Q: What does r²SCAN+rVV10 give for the ligand transfer F* + AlCl2(CH3) → Cl* + AlFCl(CH3), which hands Cl to a top Hf atom (originally bonded to 5 F and 3 O) on fluorinated (-111) facet of m-HfO2 carrying 18.3 F per square nanometre (1.31 nm² supercell) (remark: not checked against measurements; the starting site has a lower form; the surface is metastable, as it has a lower form)?
A: The adsorption energy before reaction (negative if bound) is -1.42 eV and the reaction energy with the surface in its lowest-energy configuration found, separated reactants to separated products is 0.19 eV.

Task: estimate the r²SCAN+rVV10 result for a single fluorine adatom supported on monolayer ZrS2 in the 1T phase (remark: may depend on the cell and k-mesh).
Answer: shortest interatomic distance to Zr at the equilibrium adsorption site (lowest in energy) 1.92 Å, vertical distance above the outermost atom of the clean surface, at the minimum-energy site 1.41 Å, Bader charge in the ground-state adsorption site -0.67 e and absolute value of the Hirshfeld-projected spin moment on the adatom, most stable site 0.00 μ_B

Q: What does HSE06-D3(BJ)//r²SCAN+rVV10 give for the etch step (*O)SiF3 + HF(g) → *OH + SiF4(g) (HF breaking the last Si-O back bond; once the site has reacted with 2 HF) on (10-10) α-quartz SiO2 bearing 7.6 vicinal OH groups per nm² (cell area 1.31 nm²) (remark: not checked against measurements)?
A: The reactant adsorption energy (negative if bound) is -0.56 eV, the ΔE_rxn with reactants and products at infinite separation is -0.19 eV, the energy of reaction from infinitely separated reactants to surface-bound products prior to desorption is -0.48 eV and the desorption energy of the gas-phase product is 0.28 eV.

Q: What does PBE0-D3(BJ)/SMD//B3LYP-D4 give for the H2O2-induced oxidation in water of the In–P linkage in an In(OH)2(H2O)–PH2 cluster representing InP (multistep oxidation pathway, [etchant] = 1 M, without additional explicit water) (remark: this method missed its lab check; includes the metal's uptake of water; the metal may hold too few waters)?
A: The Gibbs free energy of the product complex relative to the separated reactants at 25 °C is -297.2 kJ mol⁻¹.